Computed values

Q: What does DFT-HSE06 give for Sr2ZnWO6 [P21/c]?
A: The calculated band gap is 4.56 eV.

Task: estimate the DFT-PBE result for Ni3In2 [R-3m, #166] (+3.6% shear strain between [11-20] and [1-100]).
Answer: calculated band gap 0.00 eV

Task: estimate the DFT (LDA) result for In2TeS [Ima2, #46] (+2% uniaxial strain along [100], other dimensions held) (remark: doubtful: the gap is so narrow that the bands may be crossed or inverted).
Answer: calculated band gap 0.02 eV

Task: estimate the DFT-HSE06 result for Zn2SeTe [R3m, #160].
Answer: calculated band gap 1.57 eV
Experimentally, ZnSe0.5Te0.5 (alloy, F-43m) has a band gap of 2.3 eV.